Relaxed structures from a DFT study of interstitial H at the perfect screw dislocation in ZnTe (F-43m)

They can include metastable forms and reference structures, such as a clean host or a free molecule. Learned potentials proposed many of the starting structures, and made any amorphous part.

The defect in the dipole's cell (HTe288Zn288, net moment 0.8 μB), relaxed in r2SCAN:
577
Lattice="22.9788 -21.1906 2.1604 22.2197 21.1906 -2.162 0 0 17.2967" pbc="T T T"
Zn 32.452 11.057 -1.011
Te 14.895 10.08 -0.871
Zn 14.91 7.431 -0.758
Te 29.933 10.23 -0.788
Zn 17.397 10.955 -0.694
Te 17.396 13.6 -0.681
Zn 27.396 14.6 -0.659
Te 19.935 6.571 -0.57
Te 27.449 6.665 -0.601
Te 22.418 10.134 -0.601
Zn 24.91 11.045 -0.628
Te 24.903 13.695 -0.572
Zn 19.882 14.511 -0.562
Zn 22.424 7.486 -0.538
Zn 19.959 3.923 -0.387
Te 19.862 17.157 -0.408
Zn 22.337 18.079 -0.369
Te 22.247 20.722 -0.076
Zn 17.649 0.373 0.043
Zn 25.07 0.469 0.003
Te 15.207 -0.556 0.14
Zn 36.695 0.344 0.059
Zn 22.714 -3.108 0.324
Te 6.106 3.157 0.344
Te 27.776 -3.917 0.415
Zn 30.283 -3.009 0.488
Zn 38.786 3.897 0.54
Zn 15.233 -3.172 0.556
Zn 8.555 4.103 0.642
Te 32.831 -7.482 0.849
Te 36.316 2.972 0.768
Te 8.595 6.724 0.763
Zn 12.749 -6.664 0.97
Te 12.743 -4.033 0.971
Zn 33.722 7.535 1.04
Te 11.117 10.145 1.018
Zn 11.128 7.496 1.124
Te 33.716 10.178 1.122
Zn 35.357 -6.677 1.167
Te 35.361 -4.047 1.169
Te 10.226 -7.482 1.259
Zn 13.636 10.972 1.26
Te 13.684 2.943 1.406
Te 16.163 6.528 1.443
Te 31.193 6.751 1.365
Zn 28.669 11.097 1.397
Zn 31.167 4.125 1.476
Te 18.659 10.079 1.483
Te 26.177 10.184 1.523
Te 28.67 13.745 1.475
Zn 16.136 14.465 1.475
Zn 37.852 -3.184 1.59
Zn 7.662 -3.082 1.552
Zn 16.17 3.865 1.628
Te 23.692 6.626 1.635
Zn 18.659 7.429 1.567
Zn 26.182 7.534 1.561
Zn 21.149 10.992 1.557
Te 21.146 13.641 1.595
Zn 23.633 14.554 1.605
Te 5.151 -3.938 1.672
Te 28.721 3.166 1.737
Te 21.243 3.056 1.808
Zn 23.72 3.981 1.802
Te 23.606 17.204 1.766
Te 7.415 -0.413 1.977
Te 37.893 -0.584 2.143
Zn 40.314 0.377 2.126
Zn 2.479 0.474 2.085
Zn 28.821 0.54 2.087
Te 18.907 -0.512 2.229
Te 26.364 -0.416 2.179
Zn 13.806 0.309 2.196
Zn 21.361 0.42 2.164
Zn 9.677 0.696 2.446
Te 21.621 -18.131 2.473
Zn 24.09 -17.201 2.456
Te 23.997 -3.974 2.506
Zn 18.972 -3.153 2.528
Zn 26.485 -3.058 2.535
Zn 4.839 4.044 2.521
Te 24.067 -14.556 2.637
Te 40.099 3.003 2.624
Zn 19.048 -13.74 2.723
Zn 26.55 -13.638 2.696
Te 26.554 -10.993 2.749
Zn 21.532 -10.183 2.725
Te 21.53 -7.534 2.69
Zn 24.019 -6.623 2.67
Te 16.497 -4.063 2.71
Te 19.042 -11.09 2.806
Te 29.056 -7.441 2.796
Zn 16.51 -6.701 2.827
Te 31.58 -3.905 2.754
Te 9.863 3.256 2.835
Te 16.557 -14.636 2.861
Zn 29.049 -10.087 2.878
Zn 14.018 -10.199 3.041
Zn 31.568 -6.561 2.959
Zn 35.064 3.927 3.03
Te 14.01 -7.557 3.099
Te 34.293 -0.526 3.136
Te 34.998 6.584 3.128
Zn 11.499 -3.087 3.165
Zn 34.104 -3.117 3.306
Te 12.393 6.577 3.342
Zn 32.448 11.065 3.325
Te 36.612 -7.578 3.365
Te 11.638 -0.495 3.434
Zn 8.964 -6.575 3.469
Zn 12.439 3.925 3.458
Zn 29.92 7.598 3.544
Te 14.893 10.077 3.456
Te 29.929 10.235 3.541
Te 8.971 -3.916 3.641
Te 32.479 3.264 3.598
Zn 14.908 7.428 3.568
Zn 17.398 10.943 3.631
Te 17.4 13.585 3.641
Te 27.438 6.678 3.73
Te 22.415 10.135 3.722
Zn 24.908 11.044 3.693
Zn 27.395 14.6 3.666
Te 39.108 -4.09 3.758
Te 19.932 6.572 3.753
Zn 22.421 7.487 3.785
Te 24.902 13.694 3.751
Zn 19.884 14.503 3.763
Zn 41.578 -3.161 3.932
Zn 3.869 -3.072 3.877
Zn 32.271 0.71 3.938
Te 17.477 2.999 3.851
Zn 19.955 3.925 3.932
Zn 27.447 4.035 3.885
Te 19.864 17.147 3.916
Te 24.979 3.106 3.989
Zn 22.337 18.075 3.955
Te 3.729 -0.427 4.21
Zn 6.164 0.541 4.197
Te 22.628 -0.466 4.345
Te 41.542 -0.522 4.261
Zn 43.987 0.423 4.288
Zn 25.09 0.469 4.302
Te 22.247 20.716 4.258
Te 30.01 -0.417 4.357
Zn 36.428 0.33 4.363
Zn 17.642 0.373 4.362
Te 15.201 -0.557 4.462
Te 25.355 -18.082 4.596
Zn 22.72 -3.107 4.643
Zn 20.348 -17.256 4.678
Te 20.241 -4.027 4.7
Te 27.758 -3.933 4.747
Te 6.104 3.156 4.671
Zn 22.802 -13.693 4.814
Te 25.285 -7.486 4.849
Zn 20.262 -6.673 4.85
Zn 30.273 -3.075 4.846
Te 20.319 -14.608 4.86
Te 27.814 -14.509 4.86
Te 22.797 -11.046 4.883
Zn 25.287 -10.134 4.903
Zn 27.78 -6.584 4.93
Zn 15.23 -3.172 4.88
Zn 38.783 3.867 4.852
Zn 17.776 -10.223 4.986
Te 17.773 -7.577 4.977
Zn 8.553 4.101 4.967
Zn 15.29 -13.75 5.062
Zn 30.3 -13.604 5.061
Te 30.31 -10.967 5.066
Te 36.293 2.954 5.099
Te 8.594 6.722 5.088
Te 15.276 -11.1 5.17
Te 32.827 -7.489 5.174
Zn 32.829 -10.138 5.296
Zn 12.748 -6.664 5.297
Te 12.741 -4.033 5.296
Zn 33.733 7.489 5.346
Te 11.116 10.14 5.342
Zn 11.127 7.493 5.449
Te 33.717 10.143 5.437
Zn 35.352 -6.682 5.494
Te 35.35 -4.054 5.501
Te 10.224 -7.478 5.589
Zn 13.632 10.973 5.586
Te 13.685 2.943 5.731
Te 31.194 6.726 5.676
Zn 28.664 11.1 5.725
Zn 31.159 4.102 5.78
Te 16.164 6.526 5.768
Te 18.658 10.078 5.812
Te 26.171 10.19 5.849
Te 28.668 13.746 5.801
Zn 16.135 14.451 5.79
Zn 37.841 -3.188 5.909
Zn 7.663 -3.083 5.878
Zn 18.66 7.428 5.895
Zn 26.17 7.544 5.891
Zn 21.149 10.99 5.883
Te 21.146 13.638 5.922
Zn 23.633 14.551 5.93
Te 5.151 -3.938 5.997
Zn 16.172 3.864 5.954
Te 23.684 6.626 5.958
Te 21.231 3.054 6.129
Te 28.706 3.157 6.062
Zn 23.704 3.982 6.126
Te 23.607 17.2 6.091
Te 7.418 -0.414 6.301
Te 37.816 -0.582 6.378
Zn 40.254 0.364 6.438
Zn 2.478 0.471 6.414
Te 18.899 -0.516 6.544
Te 26.317 -0.428 6.51
Zn 13.808 0.308 6.522
Zn 21.352 0.418 6.469
Zn 28.756 0.536 6.465
Te 21.621 -18.135 6.806
Zn 24.089 -17.203 6.785
Te 23.984 -3.983 6.833
Zn 18.967 -3.157 6.848
Zn 9.68 0.696 6.77
Zn 4.835 4.04 6.848
Zn 26.47 -3.07 6.868
Te 24.066 -14.56 6.965
Zn 19.037 -13.753 7.046
Zn 26.549 -13.642 7.022
Zn 21.525 -10.191 7.05
Te 21.523 -7.542 7.015
Zn 24.012 -6.631 6.996
Te 16.493 -4.068 7.032
Te 40.072 2.991 6.957
Te 19.035 -11.101 7.131
Te 26.551 -10.997 7.075
Te 29.05 -7.449 7.124
Te 31.573 -3.922 7.095
Te 16.546 -14.659 7.183
Zn 29.046 -10.095 7.204
Zn 16.506 -6.708 7.151
Te 9.865 3.256 7.159
Zn 31.564 -6.578 7.289
Zn 14.012 -10.211 7.365
Te 14.006 -7.568 7.422
Zn 35.045 3.913 7.385
Zn 11.499 -3.088 7.491
Te 34.258 -0.524 7.5
Te 34.992 6.571 7.457
Zn 34.099 -3.12 7.638
Zn 32.451 11.044 7.642
Te 36.605 -7.578 7.694
Te 12.394 6.578 7.668
Zn 8.962 -6.574 7.798
Te 11.64 -0.496 7.761
Zn 12.441 3.926 7.783
Te 14.895 10.077 7.779
Te 32.455 3.264 7.919
Zn 14.91 7.429 7.892
Zn 29.921 7.583 7.862
Te 29.929 10.223 7.858
Te 8.971 -3.916 7.968
Te 27.432 6.678 8.05
Te 22.415 10.132 8.05
Zn 17.397 10.953 7.958
Zn 24.906 11.044 8.023
Te 17.395 13.596 7.971
Zn 27.392 14.601 7.991
Te 39.114 -4.111 8.055
Te 19.933 6.569 8.08
Zn 22.421 7.484 8.114
Te 24.901 13.694 8.078
Zn 19.881 14.508 8.086
Zn 41.573 -3.163 8.249
Zn 3.868 -3.074 8.201
Te 17.479 2.997 8.178
Zn 27.429 4.039 8.21
Te 19.859 17.152 8.239
Zn 32.241 0.718 8.312
Te 24.962 3.105 8.308
Zn 19.958 3.921 8.264
Zn 22.333 18.074 8.278
Te 3.734 -0.428 8.534
Zn 6.168 0.541 8.521
Te 41.501 -0.53 8.571
Zn 43.949 0.414 8.606
Zn 25.029 0.468 8.618
Te 22.244 20.717 8.566
Te 22.583 -0.476 8.662
Te 29.984 -0.429 8.677
Zn 36.454 0.276 8.687
Zn 17.648 0.369 8.687
Te 15.205 -0.56 8.786
Te 25.35 -18.086 8.925
Zn 20.325 -17.27 9.006
Te 20.226 -4.036 9.023
Zn 22.703 -3.117 8.967
Te 6.107 3.155 8.994
Zn 22.791 -13.702 9.139
Te 27.746 -3.941 9.076
Te 20.306 -14.62 9.185
Te 27.812 -14.513 9.186
Te 22.79 -11.054 9.208
Zn 25.28 -10.142 9.228
Te 25.278 -7.494 9.175
Zn 20.252 -6.682 9.174
Zn 15.23 -3.176 9.204
Zn 30.261 -3.089 9.185
Zn 38.739 3.852 9.191
Zn 17.769 -10.233 9.31
Te 17.765 -7.586 9.301
Zn 27.774 -6.592 9.258
Zn 8.556 4.102 9.292
Zn 15.284 -13.765 9.387
Zn 30.298 -13.609 9.386
Te 30.308 -10.973 9.391
Te 36.264 2.919 9.447
Te 8.595 6.724 9.413
Te 15.27 -11.113 9.493
Te 32.824 -7.499 9.5
Zn 32.828 -10.145 9.621
Zn 12.746 -6.671 9.62
Te 12.741 -4.039 9.62
Zn 33.727 7.477 9.681
Te 11.119 10.144 9.669
Zn 35.339 -6.667 9.82
Te 35.345 -4.042 9.83
Zn 11.129 7.496 9.774
Te 33.715 10.133 9.762
Te 10.225 -7.493 9.909
Zn 13.636 10.976 9.908
Te 31.185 6.723 9.997
Zn 28.665 11.098 10.043
Te 13.686 2.942 10.056
Zn 31.14 4.099 10.117
Te 16.165 6.526 10.093
Te 18.658 10.08 10.136
Te 28.669 13.745 10.122
Zn 16.137 14.483 10.124
Zn 37.863 -3.17 10.179
Zn 7.661 -3.081 10.203
Zn 18.66 7.43 10.22
Zn 26.176 7.535 10.224
Te 26.174 10.184 10.175
Zn 21.149 10.992 10.209
Te 21.144 13.641 10.246
Te 5.15 -3.937 10.322
Zn 16.173 3.864 10.279
Te 23.689 6.622 10.286
Zn 23.631 14.554 10.256
Te 28.68 3.155 10.375
Te 23.605 17.203 10.415
Te 21.239 3.052 10.461
Zn 23.717 3.977 10.465
Te 7.42 -0.413 10.627
Te 37.744 -0.65 10.724
Zn 40.15 0.31 10.743
Zn 2.475 0.47 10.732
Zn 28.668 0.532 10.733
Te 26.245 -0.442 10.81
Zn 13.811 0.308 10.846
Zn 21.353 0.415 10.809
Te 18.9 -0.518 10.875
Te 21.599 -18.143 11.135
Zn 24.071 -17.211 11.111
Zn 9.682 0.696 11.095
Te 23.965 -3.995 11.156
Zn 18.965 -3.159 11.176
Zn 26.447 -3.079 11.191
Zn 4.837 4.042 11.17
Te 24.057 -14.567 11.289
Zn 26.542 -13.647 11.346
Te 21.512 -7.552 11.339
Zn 24 -6.642 11.32
Te 40.032 2.957 11.287
Zn 19.024 -13.764 11.372
Te 26.548 -11.003 11.399
Zn 21.516 -10.201 11.374
Te 29.052 -7.452 11.449
Te 16.491 -4.072 11.357
Te 31.587 -3.92 11.414
Te 16.533 -14.672 11.512
Te 19.026 -11.112 11.455
Zn 29.044 -10.097 11.528
Zn 16.503 -6.712 11.476
Te 9.867 3.256 11.483
Zn 31.567 -6.571 11.609
Zn 14.009 -10.219 11.69
Te 14.004 -7.574 11.746
Zn 34.948 3.858 11.731
Zn 11.5 -3.089 11.813
Te 34.98 6.539 11.787
Zn 34.108 -3.024 11.948
Te 34.225 -0.428 11.915
Te 36.615 -7.574 12.008
Te 12.395 6.579 11.992
Zn 32.451 11.054 11.961
Zn 8.963 -6.577 12.115
Te 11.643 -0.497 12.083
Zn 12.442 3.926 12.107
Te 14.896 10.079 12.102
Te 32.397 3.19 12.216
Zn 14.911 7.43 12.216
Zn 29.92 7.595 12.18
Te 29.929 10.232 12.179
Te 8.972 -3.918 12.289
Zn 17.398 10.956 12.282
Zn 24.908 11.045 12.346
Te 17.397 13.6 12.294
Zn 27.395 14.599 12.314
Te 39.104 -4.077 12.391
Te 19.935 6.57 12.404
Te 27.442 6.665 12.379
Zn 22.424 7.485 12.439
Te 22.417 10.134 12.373
Te 24.902 13.695 12.401
Zn 19.882 14.511 12.412
Zn 3.867 -3.072 12.525
Te 17.481 2.998 12.503
Zn 41.57 -3.162 12.577
Te 24.986 3.102 12.646
Zn 19.959 3.922 12.589
Zn 27.468 4.016 12.568
Te 19.862 17.156 12.563
Zn 22.336 18.078 12.603
Zn 6.165 0.542 12.844
Te 29.829 -0.496 12.893
Te 41.512 -0.517 12.862
Te 3.73 -0.427 12.856
Zn 43.962 0.416 12.916
Te 22.241 20.721 12.889
Te 22.599 -0.474 13
Zn 17.649 0.371 13.016
Zn 25.054 0.464 12.969
Zn 32.152 0.641 12.993
Te 15.207 -0.558 13.112
Te 25.352 -18.086 13.243
Zn 20.285 -17.288 13.335
Zn 22.704 -3.116 13.297
Te 6.107 3.157 13.317
Te 20.227 -4.036 13.35
Te 27.714 -3.974 13.396
Te 20.292 -14.635 13.509
Te 27.814 -14.51 13.509
Zn 22.778 -13.713 13.463
Te 22.781 -11.065 13.531
Te 25.265 -7.509 13.498
Zn 20.251 -6.683 13.5
Zn 15.231 -3.174 13.528
Zn 30.212 -3.09 13.46
Zn 38.71 3.813 13.521
Zn 17.763 -10.238 13.635
Zn 25.271 -10.154 13.552
Te 17.763 -7.59 13.626
Zn 27.758 -6.614 13.58
Zn 8.556 4.103 13.615
Zn 15.264 -13.778 13.713
Zn 30.3 -13.603 13.709
Te 30.313 -10.965 13.716
Te 8.596 6.725 13.736
Te 15.265 -11.122 13.819
Te 32.835 -7.483 13.824
Zn 32.832 -10.132 13.945
Zn 12.747 -6.667 13.942
Te 12.742 -4.036 13.943
Te 36.168 2.977 13.868
Zn 35.569 0.302 14.007
Zn 33.729 7.504 13.986
Te 11.12 10.147 13.991
Zn 35.359 -6.67 14.135
Te 35.385 -4.036 14.114
Zn 11.129 7.498 14.097
Te 33.718 10.158 14.081
Te 10.225 -7.485 14.23
Zn 13.637 10.978 14.231
Te 31.193 6.757 14.314
Te 13.686 2.943 14.379
Zn 31.221 4.135 14.419
Te 16.165 6.528 14.416
Zn 28.67 11.096 14.37
Te 28.671 13.744 14.447
Zn 16.137 14.481 14.444
Zn 7.662 -3.082 14.525
Zn 18.661 7.431 14.542
Zn 26.182 7.538 14.542
Te 18.659 10.081 14.459
Te 26.177 10.186 14.498
Zn 21.15 10.993 14.532
Te 5.151 -3.938 14.645
Zn 37.865 -3.15 14.555
H 32.098 0.85 14.626
Zn 16.173 3.865 14.602
Te 23.693 6.623 14.61
Te 21.146 13.643 14.57
Zn 23.633 14.555 14.579
Te 28.763 3.119 14.706
Te 23.605 17.205 14.739
Te 21.242 3.053 14.784
Zn 23.719 3.977 14.785
Te 7.418 -0.413 14.95
Te 37.881 -0.54 15.022
Zn 21.361 0.418 15.139
Zn 40.311 0.408 15.057
Zn 2.474 0.473 15.055
Zn 28.753 0.462 15.08
Te 18.906 -0.514 15.203
Te 26.289 -0.434 15.166
Zn 13.811 0.308 15.17
Te 21.611 -18.138 15.445
Zn 24.081 -17.205 15.428
Zn 9.681 0.697 15.418
Te 23.974 -3.991 15.483
Zn 18.969 -3.155 15.501
Zn 26.457 -3.068 15.517
Zn 4.838 4.044 15.493
Te 24.063 -14.561 15.61
Zn 24.003 -6.637 15.645
Te 40.086 3.015 15.602
Zn 19.01 -13.774 15.693
Zn 26.547 -13.641 15.669
Te 26.554 -10.995 15.722
Zn 21.514 -10.201 15.697
Te 21.515 -7.551 15.664
Te 16.495 -4.065 15.682
Te 31.596 -3.89 15.715
Te 16.517 -14.693 15.836
Te 19.024 -11.116 15.778
Te 29.061 -7.44 15.769
Zn 16.507 -6.704 15.799
Te 9.865 3.256 15.807
Zn 29.05 -10.087 15.852
Zn 31.575 -6.548 15.931
Zn 14.014 -10.205 16.009
Te 14.008 -7.562 16.069
Zn 11.501 -3.087 16.137
Zn 35.039 4.041 16.054
Te 34.998 6.672 16.13
Zn 34.146 -3.125 16.23
Te 36.615 -7.571 16.333
Zn 32.225 0.832 16.271
Te 12.394 6.58 16.315
Zn 8.964 -6.575 16.439
Te 11.642 -0.496 16.406
Te 34.422 -0.507 16.361
Zn 12.44 3.927 16.43
Zn 29.93 7.59 16.508
Te 8.972 -3.916 16.613
Te 32.49 3.383 16.594
Te 39.111 -4.072 16.727
Zn 3.868 -3.072 16.849
Te 17.48 2.999 16.827
Zn 27.478 4.015 16.831
Zn 41.582 -3.154 16.9
Te 24.994 3.105 16.963
Te 41.527 -0.512 17.208
Te 3.729 -0.426 17.179
Zn 43.977 0.424 17.249
Zn 6.164 0.542 17.167
Te 22.615 -0.467 17.33
Te 30.105 -0.365 17.272
Te 25.354 -18.083 17.565
Zn 20.34 -17.251 17.644
Te 20.237 -4.027 17.675
Te 20.312 -14.606 17.828
Te 27.815 -14.509 17.832
Zn 22.797 -13.691 17.783
Te 25.291 -7.481 17.819
Zn 20.261 -6.672 17.823
Te 22.797 -11.044 17.854
Zn 25.287 -10.13 17.874
Te 17.774 -7.572 17.95
Zn 27.787 -6.569 17.899
Zn 15.298 -13.731 18.034
Zn 30.301 -13.603 18.033
Te 30.313 -10.965 18.039
Zn 17.781 -10.217 17.957
Te 15.283 -11.084 18.141
Zn 32.831 -10.132 18.267
